Simulation summary

| Formula | Space group | Case | Method | Remark | Result |
|---|---|---|---|---|---|
| Pt<sub>4</sub>InP | P4/mmm | neutral Pt-on-In antisite defect (PtIn), 24-atom cell | r²SCAN | - | density of electronic states g(E) within roughly 0.4 eV on either side of the Fermi level 0.402 states/eV per atom |
| BaGa<sub>2</sub>Ge<sub>2</sub> | Cmcm | neutral vacancy on the Ga sublattice (VGa), 30-atom cell | HSE12s | - | density of electronic states g(E) within roughly 0.4 eV on either side of the Fermi level 0.216 states/eV per atom |
| Sr<sub>2</sub>PdCuAs<sub>2</sub> | P-6m2 | Ca-on-Sr substitution (CaSr), 1 in 8 | r²SCAN+rVV10 | doubtful | density of electronic states g(E) within roughly 0.4 eV on either side of the Fermi level 0.256 states/eV per atom |
| Au<sub>4</sub>AgCu<sub>2</sub>Sn<sub>5</sub> | P3m1 | neutral Ag-on-Sn antisite defect (AgSn) (site 5 of 5), 36-atom cell | GGA-PBEsol | - | density of electronic states g(E) within roughly 0.4 eV on either side of the Fermi level 0.369 states/eV per atom |
| Ca<sub>2</sub>Pt<sub>6</sub>Si<sub>3</sub> | P31m | - | HSE12 | - | density of electronic states g(E) within roughly 0.4 eV on either side of the Fermi level 0.271 states/eV per atom |
| hexagonal pentatitanium trisilicide | - | Hf-on-Ti substitution (HfTi) (8-fold site), 1 in 30 | HISS | - | density of electronic states g(E) within roughly 0.4 eV on either side of the Fermi level 0.382 states/eV per atom |
| Zr<sub>3</sub>Zn<sub>3</sub>N | Fd-3m | vanadium-on-Zr substitution, 1 in 12 | r²SCAN | - | density of electronic states g(E) within roughly 0.4 eV on either side of the Fermi level 0.602 states/eV per atom |
| Sr<sub>7</sub>Bi<sub>3</sub>O<sub>2</sub> | I4/mmm | - | r²SCAN | - | density of electronic states g(E) within roughly 0.4 eV on either side of the Fermi level 0.419 states/eV per atom |
| PdCu<sub>4</sub>Sb | F-43m | neutral vacancy on the Sb sublattice (VSb), 24-atom cell | r²SCAN | - | density of electronic states g(E) within roughly 0.4 eV on either side of the Fermi level 0.387 states/eV per atom |
| Sc<sub>4</sub>Ir<sub>2</sub>PdZn | R-3m | neutral Pd-on-Zn antisite defect (PdZn), 32-atom cell | r²SCAN | - | density of electronic states g(E) within roughly 0.4 eV on either side of the Fermi level 0.492 states/eV per atom |
| NbIr<sub>2</sub>Cu | I4/mmm | - | r²SCAN | - | density of electronic states g(E) within roughly 0.4 eV on either side of the Fermi level 0.559 states/eV per atom; G<sub>VRH</sub> 109.6 GPa; isotropic Young's modulus in the Voigt–Reuss–Hill (VRH) scheme 290.0 GPa; elastic stiffness coefficient c<sub>11</sub> 366.9 GPa; elastic stiffness coefficient c<sub>12</sub> 200.8 GPa; elastic stiffness coefficient c<sub>13</sub> 241.3 GPa |
| Pd<sub>6</sub>Ge<sub>2</sub>As | P31m | Pb-on-Ge substitution (PbGe), 1 in 12 | r²SCAN | - | density of electronic states g(E) within roughly 0.4 eV on either side of the Fermi level 0.257 states/eV per atom |
| EuPt<sub>4</sub>In | F-43m | - | HSE06 | - | density of electronic states g(E) within roughly 0.4 eV on either side of the Fermi level 0.389 states/eV per atom; spin polarization around the Fermi energy 25.03 %; largest atomic spin magnetic moment 6.877 Bohr magnetons |
| ordered PtSSe<sub>0.6</sub>Te<sub>0.4</sub> | P3m1 | - | v2-sregTM | - | density of electronic states g(E) within roughly 0.4 eV on either side of the Fermi level 0.264 states/eV per atom |
| Mn<sub>6</sub>N | C2/m | neutral interstitial C atom (C<sub>i</sub>), 28-atom cell | HSE06 | - | density of electronic states g(E) within roughly 0.4 eV on either side of the Fermi level 0.726 states/eV per atom |
| Ta3Fe | Pm-3n | - | r²SCAN+rVV10 | - | density of electronic states g(E) within roughly 0.4 eV on either side of the Fermi level 0.674 states/eV per atom |
| ZrCu<sub>5</sub> | P6/mmm | neutral vacancy on the Cu sublattice (VCu) (8-fold site), 36-atom cell | GGA-PBEsol | - | density of electronic states g(E) within roughly 0.4 eV on either side of the Fermi level 0.653 states/eV per atom |
| Y<sub>3</sub>Si | Pnma | neutral vacancy on the Y sublattice (VY) (3-fold site), 32-atom cell | HSE06 | - | density of electronic states g(E) within roughly 0.4 eV on either side of the Fermi level 0.835 states/eV per atom |
| Sc5GeS5 | C2/m | Cl substituting for S (site 2 of 3), 1 in 20 | GGA-PBEsol | - | density of electronic states g(E) within roughly 0.4 eV on either side of the Fermi level 0.243 states/eV per atom |
| VZrCN | R-3m | neutral C vacancy, 32-atom cell | r²SCAN | doubtful: the average over energy may be far from the value at the Fermi level itself, and can even change the other way | density of electronic states g(E) within roughly 0.4 eV on either side of the Fermi level 0.446 states/eV per atom |
| NbW<sub>6</sub>Mo | P4/mmm | neutral vacancy on the W sublattice (VW) (site 3 of 3), 32-atom cell | HSE06 | - | density of electronic states g(E) within roughly 0.4 eV on either side of the Fermi level 0.399 states/eV per atom |
| Ti<sub>4</sub>N<sub>2</sub>AsSb | P-6m2 | Ge-on-As substitution (GeAs), 1 in 4 | LAK | - | density of electronic states g(E) within roughly 0.4 eV on either side of the Fermi level 0.511 states/eV per atom |
| IrCoCu2Al6 | P3m1 | Pt substituting for Ir, 1 in 4 | SOGGA | - | density of electronic states g(E) within roughly 0.4 eV on either side of the Fermi level 0.275 states/eV per atom |
| Sn3SbBi3 | P-1 | - | optB88-vdW | - | density of electronic states g(E) within roughly 0.4 eV on either side of the Fermi level 0.535 states/eV per atom |